{"compound": "Zr₂VPd₉", "space_group": "P4/mmm", "method": "DFT-r2SCAN", "formation energy [eV per atom]": -0.65}
{"compound": "NiIr₄Ga₃", "space_group": "I4/mmm", "method": "DFT-r2SCAN", "formation energy [eV per atom]": -0.34}
{"compound": "Zr₂Ir₅Sn", "space_group": "Pbam", "method": "DFT-r2SCAN", "formation energy [eV per atom]": -0.79}
{"compound": "TlNpSnSe₃", "space_group": "P2₁/m", "method": "r2SCAN+rVV10", "formation energy [eV per atom]": -1.02}
{"compound": "Sr2Rh2Cd", "space_group": "Immm", "method": "DFT-r2SCAN", "formation energy [eV per atom]": -0.33}
{"compound": "Y2MnCu3Ga4", "space_group": "P-4m2", "method": "DFT-r2SCAN", "formation energy [eV per atom]": -0.47}
{"compound": "YCoB₄", "space_group": "I4/mmm", "method": "DFT-r2SCAN", "formation energy [eV per atom]": -0.59}
{"compound": "Tl₂CuZnF₆", "space_group": "I4/mmm", "method": "r2SCAN+U", "formation energy [eV per atom]": -2.14}
{"compound": "ZnSnTeO₆", "space_group": "P321", "method": "DFT-r2SCAN", "formation energy [eV per atom]": -1.48}
{"compound": "Rb₂CrBr₆", "space_group": "Fm3̄m", "method": "r2SCAN+U+rVV10", "formation energy [eV per atom]": -1.32}
{"compound": "Cs3NbOS3", "space_group": "R3m", "method": "r2SCAN+rVV10", "formation energy [eV per atom]": -1.75}
{"compound": "TiCo₄Ga", "space_group": "F4̄3m", "method": "DFT-r2SCAN", "formation energy [eV per atom]": -0.16}
{"compound": "NbFeAl", "space_group": "Imma", "method": "DFT-r2SCAN", "formation energy [eV per atom]": -0.31}
{"compound": "CoNi₂Sn₄", "space_group": "C2/m", "method": "DFT-r2SCAN", "formation energy [eV per atom]": -0.07}
{"compound": "La20Cu9O40", "space_group": "P-1", "method": "DFT-r2SCAN", "formation energy [eV per atom]": -2.87}
{"compound": "TaWRh6", "space_group": "P4/mmm", "method": "DFT-r2SCAN", "formation energy [eV per atom]": -0.45}
{"compound": "Y₁₂Co₆Si", "space_group": "Im3̄", "method": "DFT-r2SCAN", "formation energy [eV per atom]": -0.14}
{"compound": "BaMg3Al2", "space_group": "C2/m", "method": "DFT-r2SCAN", "formation energy [eV per atom]": -0.13}
{"compound": "EuPS₃", "space_group": "P2₁/c", "method": "DFT-r2SCAN", "formation energy [eV per atom]": -1.29}
{"compound": "Y2FeRu5B2", "space_group": "P4/mbm", "method": "DFT-r2SCAN", "formation energy [eV per atom]": -0.37}
{"compound": "Tl₂U₃TiO₁₂", "space_group": "R3̄m", "method": "DFT-r2SCAN", "formation energy [eV per atom]": -2.85}
{"compound": "ReO3-type CaHfF₆", "method": "DFT-r2SCAN", "formation energy [eV per atom]": -4.14}
{"compound": "AgMgRhF6", "space_group": "P-31c", "method": "DFT-r2SCAN", "formation energy [eV per atom]": -2.33}
{"compound": "C13H12HgN8", "space_group": "P-1", "method": "r2SCAN+rVV10", "formation energy [eV per atom]": 0.13}
{"compound": "K₂TeClF₅", "space_group": "P2₁/c", "method": "DFT-r2SCAN", "formation energy [eV per atom]": -2.50}
{"compound": "Rb₃Cu₂PdF₉", "space_group": "C2", "method": "r2SCAN+U", "formation energy [eV per atom]": -2.31}
{"compound": "FrNO₂", "space_group": "P3₁21", "method": "DFT-r2SCAN", "formation energy [eV per atom]": -0.95}
{"compound": "Rb₂GeS₃", "space_group": "C2/m", "method": "r2SCAN+rVV10", "formation energy [eV per atom]": -1.12}
{"compound": "Cs₂TlInCl₆", "space_group": "Fm3̄m", "method": "r2SCAN+rVV10", "formation energy [eV per atom]": -1.82}
{"compound": "Ca₆AuZn₅", "space_group": "Cmmm", "method": "DFT-r2SCAN", "formation energy [eV per atom]": -0.33}
{"compound": "Pt12AlSn3", "space_group": "P4/mmm", "method": "DFT-r2SCAN", "formation energy [eV per atom]": -0.48}
{"compound": "HfZrV₂As₂", "space_group": "I4mm", "method": "DFT-r2SCAN", "formation energy [eV per atom]": -0.93}